r2SCAN run on wurtzite AlN in P63mc, Hf on Al's site next to interstitial H, charge 0, Cs symmetry finished: interatomic distance d_H–Al from the defect H, averaged over 2 adjacent Al atoms = 1.805 Å, total spin moment m_spin = 0 μ_B